Simulation summary

compound; space group; case; theory; surface energy per unit area [J m-2]
Cd8Al8Sb7AsTe8; P1; (110) slab; DFT (r2SCAN); 0.51
Nd2Ru3Pd; R-3m; (01-15) slab; DFT (r2SCAN); 1.68
beta-calcium orthosilicate; P2_1/c; (001) slab; DFT (r2SCAN); 0.98
MgCoO2; P2_1/m; (101) slab; r2SCAN+U+rVV10; 1.23